First-principles data

the reaction Mo(CH2CHCH2)Cp(CO)2* → Mo(CH2CHCH2)(CO)2* + (Cp)* on Mo(110) precovered with 1.7 CH2CHCH2 per nm², 1.75 nm² cell; optB88-vdW//rev-vdW-DF2 (remark: the same calculation in rev-vdW-DF2 missed its lab check on clean surfaces' barriers; a lower path may have been missed; only an estimate, as no saddle converged; DFT didn't follow the whole path); transition-state energy referenced to the vapour-phase reactant: -1.70 eV
H abstraction from adsorbed SiH₃OC(CF₃)(CHC(CF₃)(O)), giving SiH₂OC(CF₃)(CHC(CF₃)(O))* + H*, on Ir(111); RPBE//rev-vdW-DF2 (remark: the path may rise further; it probably has a faster way to split; only an estimate, as no saddle converged); transition-state energy referenced to the vapour-phase reactant: 0.48 eV
reaction Ru(Me-amd)2(CO)2* → Ru(Me-amd)2(CO)* + CO* on Ru(0001) precovered with 12.6 Si per nm², 1.59 nm² cell, Me-amd: N,N'-dimethylacetamidinate; RPBE//rev-vdW-DF2 (remark: the layer has a lower arrangement that the search missed; the surface itself rearranges; the layer rearranges into a lower form than its reference; the search may have missed a lower arrangement of the layer; DFT didn't follow the whole path); transition-state energy referenced to the vapour-phase reactant: 2.06 eV
O₂* → 2 O* on CO-precovered Rh(111) (6.0 CO/nm²), 1.01 nm² cell; RPBE//rev-vdW-DF2 (remark: any barrier to entering the layer is left out); transition-state energy referenced to the vapour-phase reactant: -0.54 eV